Computed values

Q: What does optB88-vdW//rev-vdW-DF2 give for atomic H on Cp-precovered Ru(0001) (1.9 Cp/nm²) (cell cross-section 1.59 nm^2) (remark: the same calculation in rev-vdW-DF2 missed its lab check on clean surfaces; the clean surface's cell may differ in width)?
A: The adsorption energy penalty vs. the clean surface (positive = weaker binding) is 0.02 eV.

Q: What does GGA-PBEsol give for Al_5 cluster on monolayer WS<sub>2</sub> (putative global minimum, unreacted with the surface) (remark: the same calculation in r2SCAN+rVV10 missed its lab check; a larger cell may hold a lower, longer shape)?
A: The cluster binding energy per atom vs. separated adatoms on the surface (positive = bound) is 0.95 eV, the energy cost of splitting off one atom as an isolated adatom is 1.22 eV, the E<sub>f</sub>/atom, referenced to the bulk metal is 1.54 eV, the E<sub>bind</sub> per atom, free-atom reference (positive = stable) is 2.27 eV and the fragmentation energy into adsorbed clusters of 3 and 2 atoms is 2.52 eV.

Task: estimate the HSE06 on r²SCAN+rVV10 geometries result for w-Al<sub>0.75</sub>Sc<sub>0.25</sub>N:Y with Y at 8.33% of cation sites (zero pressure, single Al<sub>32</sub>Sc<sub>12</sub>Y<sub>4</sub>N<sub>48</sub> SQS realization, lowest switching path found with all atoms free to move independently, 48 f.u.).
Answer: computed E<sub>g</sub> (at the transition state) 3.91 eV

Q: What does optB88-vdW//rev-vdW-DF2 give for the reaction AlCl3(g) → 1/2 [AlCl3]2(g) (remark: this method missed its lab check, putting depositions too far uphill)?
A: The ZPE-uncorrected reaction energy (electronic energies only) is -0.65 eV, the reaction Gibbs energy at 200 °C with all gaseous species at partial pressures of 1 bar is -0.24 eV, the reaction Gibbs energy at 300 °C with all gaseous species at partial pressures of 1 bar is -0.16 eV and the reaction Gibbs energy at 400 °C with all gaseous species at partial pressures of 1 bar is -0.08 eV.

Task: estimate the optB88-vdW//r²SCAN+rVV10 result for the reaction O-H* + SiMe2(NMe2)2 → O-SiMe2(NMe2)* + HNMe2 (SiMe2(NMe2)2 = bis(dimethylamino)dimethylsilane) on disordered RuO<sub>2</sub> adlayer on Ru(0001) with surface OH coverage of 3.8 per nm² (model of native RuOx on Ru) (simulation cell cross-section 1.57 nm²) (remark: r2SCAN+rVV10 missed its lab check on barriers; a higher saddle may lie on the way; includes a change of the surface's moments; includes a rearrangement of the surface; its electronic state is in doubt; one patch of a glass that a learned potential made).
Answer: activation barrier from the adsorbed state 0.48 eV

Task: estimate the ωB97M-V//PBE0-D3(BJ) result for the gas-phase reaction Zn(C2H5)I → ZnHI + C2H4 (remark: this method missed its lab check on main-group barriers).
Answer: one-step enthalpy of activation, 298 K 205.8 kJ/mol

Q: What does DD-PBE0 on HSE06 geometries give for the Ge–N complex (GeIn–NO) in bixbyite indium sesquioxide (charge +1, spin 1/2, on the In site with 6 O at a mean 2.18 Å, about C1 symmetry, nucleus: N with 1 Ge at 1.96 Å and 3 In at 2.21 to 2.50 Å, part of the defect and with the most spin) (remark: this charge is never the stable one)?
A: The ¹⁴N isotropic hyperfine coupling constant is 25.1 MHz, the ¹⁴N anisotropic hyperfine constant b (A∥ = a + 2b) is 37.1 MHz, the C<sub>Q</sub>(¹⁴N) is 4.79 MHz and the integrated spin magnetization in the atom's Voronoi volume is 0.829 electrons.

Task: estimate the HSE06 on r²SCAN geometries result for a Ga atom (bonded to 4 O; 3.94 Å from the defect) at interstitial H (charge -1; as H on metal; nearest metals Zn at 1.7 Å, In at 2.0 Å, In at 2.6 Å, Zn at 3.0 Å and Ga at 3.1 Å) in amorphous phase of In-Ga-Zn-O with 1:2:1 cation stoichiometry (remark: such values missed their lab check; a learned potential made the glass; usually not the lowest form at this charge).
Answer: C_Q (e²qQ/h) of ⁷¹Ga -11.9 MHz